Simulation summary

hydroxylated (101) face of α-cristobalite SiO₂ with 4.9 OH nm⁻² present as single silanols, band of the Si-O stretch of OH bonded to Si (mixed with the motion of the slab's own bonds; 3 modes per cell) at the reacting site before the step Hf-O-H* + ZnEt2 → Hf-O-ZnEt* + C2H6 (earlier: HfCl4 binds at O-H and loses Cl as HCl, then H2O replaces the grafted group's Cl with OH, releasing HCl (three times)), computational cell 1.6 nm² in area | DFT-PBEsol | avg. bond length (stretching bonds): 1.627 Å
H-passivated Ge(111) slab, one H per top Ge atom, with 1.6 HCl per square nanometre adsorbed on it, periodic surface cell, 1.25 nm² in area | r2SCAN+rVV10 (remark: a rebuilt layer, which a real surface needn't reach) | mean QTAIM (Bader) atomic charge of added Cl bonded to 1 H: -0.37 e | mean length of the Cl-H bonds formed by added Cl with H coordination number 1: 1.297 Å
reaction SiH(OH)₂-SiH₃ + NH₂O⁻ (Si-Si cleavage, aqueous, Si cluster model), 3 extra explicit H2O, [etchant] = 1 M, associative pathway | DLPNO-CCSD(T)/CBS//B3LYP-D4 plus ωB97M-V/SMD solvation (remark: this method missed its lab check; the change with temperature is unreliable) | common logarithm of the transition-state theory (TST) rate per bond per second in 1 molar etchant at 80 °C: 7.2
amorphous 4:1:1 indium-gallium-zinc oxide, O atom (bonded to 2 In, 1 Ga and 1 Zn; 3.99 Å from the defect) at interstitial H (charge -1; as a hydroxyl; nearest metals In at 2.6 Å, In at 2.7 Å, In at 2.8 Å, Zn at 3.2 Å and In at 3.2 Å) | HSE06 on r2SCAN geometries (remark: such values missed their lab check; a learned potential made the glass; it may ionize in a larger cell; metals trap two of the electrons, and in HSE06 such forms are almost never as stable as charge +1) | nuclear quadrupole coupling constant C_Q of ¹⁷O: -3.49 MHz
amorphous 1:2:1 indium-gallium-zinc oxide, O atom (bonded to 2 Ga and 1 Zn; 3.37 Å from the defect) at an O vacancy holding two H (charge 0; as two H on metals; the missing O was bonded to 2 Ga and 1 Zn; nearest metals Ga at 1.7 Å, Zn at 2.6 Å, Ga at 2.6 Å, Ga at 3.1 Å and Ga at 3.1 Å) | LAK on r2SCAN geometries (remark: such values missed their lab check; a learned potential made the glass; includes a lasting rearrangement of the glass) | nuclear quadrupole coupling constant C_Q of ¹⁷O: 4.49 MHz
the gas-phase ligand exchange TiH3F + BH3 → TiH4 + BH2F | PBE0-D3(BJ)//ωB97X-D3(BJ) (remark: not checked against measurements) | ΔH of reaction at 298 K: 96.2 kJ mol⁻¹
HfO₂ on SiO₂ (both amorphous), Hf atom (bonded to 6 O at 1.97 to 2.73 Å; 2.1 Å from the defect's centre; 4.8 Å into the amorphous HfO2 from the other interface) at an O vacancy (charge +1; spin moment 1 μB; 5.5 Å into the amorphous HfO2 from the interface) in a stack | PBEsol ΔSCF on HSE06 geometries (remark: atoms' shifts narrowly missed their lab check; one small model of the interface; the mean of any spin-split line; the frozen core made Hf's shifts 21% too large in test molecules) | E_B − ⟨E_B⟩ for Hf 4f (average taken inside the amorphous HfO₂ without the defect): -0.47 eV
adlayer of atomic Cu on Al/Cu-terminated θ-CuAl2(101), slab area 1.41 × 10⁻¹⁴ cm² per cell | optB88-vdW//rev-vdW-DF2 (remark: not checked against measurements) | adlayer formation energy per adsorbate at 0.7/nm², with bulk Cu as the reference state: 0.02 eV